Computed values

With HSE06+BSE, we obtain for ilmenite-type CaSnO$_3$ (-2% uniaxial strain along [11-20]) a BSE refractive index at 589 nm of 2.005.

With HSE06+BSE, we obtain for Mg$_3$ZnO$_4$ in P4/mmm, no. 123 (-4.5% uniaxial strain along [100]) a BSE refractive index at 589 nm of 1.931.

Measurements on SrF2 (Fm-3m) find a refractive index of 1.433 (at 1050 nm). Calculations on Ni2In-type SrF2 in P63/mmc with HSE06+BSE yield a BSE refractive index at 589 nm of 1.648.

With HSE06+BSE, we obtain for Fr$_2$CsK$_3$I$_6$ in C2/m, no. 12 a BSE refractive index at 589 nm of 1.924.